Within PBEsol, a neutral Te vacancy (site 1 of 3) in a sheet of Sb4Se3Te3 (20-atom supercell, elemental reference states) is found to have a defect formation energy of 1.32 eV.
Within PBEsol, a neutral Cl vacancy (site 3 of 4) in Li3CuCl4 (lithium copper chloride) (R3m) (32-atom supercell, elemental reference states) is found to have a defect formation energy of 4.63 eV.
Within PET-OMAD-S (machine-learned potential), a neutral C vacancy in Ti2CGe (R-3m) (28-atom supercell, elemental reference states) is found to have a defect formation energy of 3.10 eV.
A neutral Si interstitial in NpSi2 (C2/c) (24-atom cell, Si-rich) was studied in HSE06 (remark: doubtful: it includes the strain energy of another functional's geometry), where its defect formation energy equals 3.06 eV.
A neutral N interstitial in Ta3MoS6Se2 (Imm2) (24-atom cell, from the pure elements) was studied in r2SCAN+D3(BJ), where its defect formation energy equals 1.40 eV.
A neutral Mo vacancy (site 4 of 4) in intermetallic Nb2Mo3 (P4/mmm) (40-site supercell, μ_Mo at the Mo-rich limit) was studied in BEEF-vdW (remark: doubtful: it includes the strain energy of another functional's geometry), where its defect formation energy equals 3.09 eV.
A neutral Ga vacancy in intermetallic TiPt2Ga (Pmmn) (32-atom supercell, elemental reference states) was studied in HSE06 (remark: doubtful: it includes the strain energy of another functional's geometry), where its defect formation energy equals 1.47 eV.
Within PBEsol, a neutral Tb vacancy in TbCuAs2 (terbium copper arsenide) (P4/nmm) (32-atom supercell, elemental reference states) is found to have a defect formation energy of 4.71 eV.
Within HSE06, a neutral Pt vacancy in intermetallic TiPtAu (I4mm) (27-atom supercell, elemental reference states) (remark: doubtful: it includes the strain energy of another functional's geometry) is found to have a defect formation energy of 2.34 eV.
Within r2SCAN, a neutral In vacancy in intermetallic LaInAl (P31m) (27-atom supercell, elemental reference states) is found to have a defect formation energy of 1.91 eV.
A neutral Au vacancy in AuCu2SiS4 (I-42m) (32-atom supercell, elemental reference states) was studied in HSE06 (remark: doubtful: it includes the strain energy of another functional's geometry), where its defect formation energy equals 0.75 eV.
A neutral Ge vacancy in Hf2GeAs3 (P-4m2) (24-atom cell, from the pure elements) was studied in r2SCAN, where its defect formation energy equals 0.05 eV.